r2SCAN+rVV10 run on HfO2 (amorphous, 6.7 OH/nm²) with the adsorbate from O-H* + Ru(PhEt)(Et-chd) → O-Ru(PhEt)(Et-chd·H)*, reaction Ru(PhEt)(Et-chd·H)* + H2 → Ru(Et-chd·H)(H2)* + PhEt (with further changes of bonds), lateral cell area: 1.19 nm² (remark: one patch of a glass that a learned potential made; other bonds change too; the precursor's own reaction is doubtful) finished: newly formed Ru-H bond length in the product = 1.75 Å